Computed values

Ta3HfC2As2 (space group P3m1, #156), Sn-for-As substitution (next to 3 Hf and 3 Ta), 1 of 8 replaced by HSE06 hybrid DFT -> density of electronic states g(E) within roughly 0.4 eV on either side of the Fermi level 0.211 states/eV per atom
Zn2Ti3O, thin (001)-oriented layer, ca. 8 Å thick, in the ordered crystal's own setting, outermost Ti sites occupied by Cr by HSE06 hybrid DFT (remark: doubtful) -> vacuum work function 4.01 eV
Mo4V (space group R-3m, #166), (0001) face, film 8.9 angstroms in thickness by SevenNet-0 (machine-learned potential) -> specific surface energy 3.20 J/m^2
ordered Mg0.4Zn0.6S (space group Imm2, #44) by vdW-DF2 -> calculated largest gap near EF 2.448 eV, calculated highest occupied to lowest unoccupied eigenvalue gap 2.448 eV
La6Sb2AsTe3 (space group P-1, #2), neutral As antisite on the Sb site, supercell of 36 atoms by r2SCAN meta-GGA -> average outward displacement of the defect's nearest neighbors -0.118 Å, largest displacement magnitude among host-lattice atoms 0.132 Å
ZrSnS2Se2 (space group Cm), neutral Sn-on-Zr antisite (site 2 of 2), 24-atom cell, from the pure elements by LAK (remark: doubtful: it includes the strain energy of another functional's geometry) -> defect formation enthalpy ΔHf 3.62 eV
Fe2CaSiP, thin (100)-oriented layer, thickness ~8 Å, Ba replacing the outermost Ca atoms by DFT (PBEsol) -> vacuum work function 3.18 eV
ordered GaP0.125As0.875 (space group I-42m, #121), Be-for-Ga substitution (next to 3 As and 1 P), 1 of 16 replaced by r2SCAN meta-GGA -> substitution energy 0.82 eV
digallium triselenide (space group C2/m, #12), Zn-for-Ga substitution (4-fold site), 1 of 12 replaced by rVV10 -> calculated largest gap near EF 0.827 eV, calculated highest occupied to lowest unoccupied eigenvalue gap 0.000 eV [observed: undoped Ga2Se3 (β, Cc): band gap 2.04 eV (77 K, indirect, electroabsorption)]
copper(II) tantalate (space group P-1, #2) by HSE06 hybrid DFT (remark: not the ground state) -> unit cell dimension a 3.858 Å, lattice parameter b 5.171 Å, unit-cell parameter c 6.473 Å, crystallographic density Dx 7.655 g/cm^3, average distance from each atom to its closest neighbor 1.871 Å, shortest interatomic distance 1.798 Å
Al3Ir3Ta2 (space group P-4m2, #115) by DFT (PBEsol) -> unit cell dimension a 3.937 Å, unit-cell parameter c 7.728 Å, crystallographic density Dx 14.13 g/cm^3, average distance from each atom to its closest neighbor 2.679 Å, average distance between Ir and its 12 nearest neighbours 2.775 Å
Hf5Sc3N8 (space group R-3m, #166) by DFT (PBEsol) -> density of electronic states g(E) within roughly 0.4 eV on either side of the Fermi level 0.252 states/eV per atom